Calculated properties

When SrRhTeO6 (space group P312) is calculated with r2SCAN, the sizes of spin moments (with spin-orbit coupling, Rh) is 0.51 μB and the net spin moment (with spin-orbit coupling) is 0.99 μB per formula unit.

When NiPdPt2 (space group R-3m) is calculated with r2SCAN, the sizes of spin moments (with spin-orbit coupling, Ni) is 1.11 μB, the sizes of spin moments (with spin-orbit coupling, Pd) is 0.30 μB, the sizes of spin moments (with spin-orbit coupling, Pt) is 0.27 μB and the net spin moment (with spin-orbit coupling) is 1.85 μB per formula unit.

When Rb3Li2UCl9 (space group P-3m1) is calculated with r2SCAN+U, the sizes of spin moments (with spin-orbit coupling, U) is 1.77 μB and the net spin moment (with spin-orbit coupling) is 1.90 μB per formula unit.

We ran r2SCAN+U on Lu2MgWO6 (space group P1) and found that its sizes of spin moments (with spin-orbit coupling, W) is 0.87 μB.

We ran r2SCAN on Co2Pd3Pt (space group C2/m) and found that its sizes of spin moments (with spin-orbit coupling, Co) is 2.24 μB, its sizes of spin moments (with spin-orbit coupling, Pt) is 0.41 μB and its net spin moment (with spin-orbit coupling) is 5.46 μB per formula unit.

When AgNpBr5 (space group C2/c) is calculated with r2SCAN+rVV10, the sizes of spin moments (with spin-orbit coupling, Np) is 2.82 μB.

When Tl3MnCl6 (space group P-1) is calculated with r2SCAN+U+rVV10, the sizes of spin moments (with spin-orbit coupling, Mn) is 4.37 μB.

We ran r2SCAN+rVV10 on Cs2HgTcCl6 (space group R-3m) and found that its sizes of spin moments (with spin-orbit coupling, Tc) is 2.06 μB.

When Li2UPuF8 (space group I-4) is calculated with r2SCAN+U, the sizes of spin moments (with spin-orbit coupling, U) is 2.42 μB, the sizes of spin moments (with spin-orbit coupling, Pu) is 4.30 μB and the net spin moment (with spin-orbit coupling) is 1.95 μB per formula unit.

We ran r2SCAN+rVV10 on CrHfTe4 (space group P2/m) and found that its sizes of spin moments (with spin-orbit coupling, Cr) is 3.05 μB and its net spin moment (with spin-orbit coupling) is 2.79 μB per formula unit.

We ran r2SCAN on CmNbO4 (space group P2/c) and found that its sizes of spin moments (with spin-orbit coupling, Cm) is 6.26 μB.

When Tl3Sc3USe8 (space group R-3m) is calculated with r2SCAN+rVV10, the sizes of spin moments (with spin-orbit coupling, U) is 1.82 μB.

We ran r2SCAN+rVV10 on Rb3AgPu2Se6 (space group C2/m) and found that its sizes of spin moments (with spin-orbit coupling, Pu) is 3.98 μB.

When NaPbVF6 (space group P-31c) is calculated with r2SCAN+U, the sizes of spin moments (with spin-orbit coupling, V) is 1.54 μB and the net spin moment (with spin-orbit coupling) is 2.00 μB per formula unit.

We ran r2SCAN+U on RaMn2O3 (space group Immm) and found that its sizes of spin moments (with spin-orbit coupling, Mn) is 4.05 μB.

When K3Sr2NpO6 (space group C2/m) is calculated with r2SCAN+U, the sizes of spin moments (with spin-orbit coupling, Np) is 1.73 μB and the net spin moment (with spin-orbit coupling) is 1.88 μB per formula unit.

When CePaO4 (space group R-3m) is calculated with r2SCAN, the sizes of spin moments (with spin-orbit coupling, Ce) is 0.85 μB.

We ran r2SCAN+U on FeSn2F11 (space group Ibam) and found that its sizes of spin moments (with spin-orbit coupling, Fe) is 4.09 μB.

We ran r2SCAN on Na2AgPtO4 (space group P2/m) and found that its sizes of spin moments (with spin-orbit coupling, Ag) is 0.36 μB.

We ran r2SCAN+U on Fr2LiPuI6 (space group Fm-3m) and found that its sizes of spin moments (with spin-orbit coupling, Pu) is 4.75 μB and its net spin moment (with spin-orbit coupling) is 4.86 μB per formula unit.

We ran r2SCAN+rVV10 on Hg3NpSe2Cl6 (space group C2/m) and found that its sizes of spin moments (with spin-orbit coupling, Np) is 2.71 μB and its net spin moment (with spin-orbit coupling) is 2.87 μB per formula unit.

We ran r2SCAN+rVV10 on CsKNpCl6 (space group P-31c) and found that its sizes of spin moments (with spin-orbit coupling, Np) is 2.71 μB and its net spin moment (with spin-orbit coupling) is 2.87 μB per formula unit.

We ran r2SCAN on MnAuAl2 (space group P4/mmm) and found that its sizes of spin moments (with spin-orbit coupling, Mn) is 3.42 μB and its net spin moment (with spin-orbit coupling) is 3.15 μB per formula unit.

We ran r2SCAN+rVV10 on TlPuSe2 (space group P63/mmc) and found that its sizes of spin moments (with spin-orbit coupling, Pu) is 4.64 μB.